Calculated properties

Formula, Case, Theory, Remark, Nuclear quadrupole coupling constant C_Q of ¹⁷O [MHz]
low-density non-crystalline InGaZnO₄ (mass density 5.53 g/cm³), "O atom (bonded to 2 In and 3 Zn at 1.98 to 2.32 Å), no defects, quench #4", LAK on r²SCAN geometries, such values missed their lab check; a learned potential made the glass, -1.48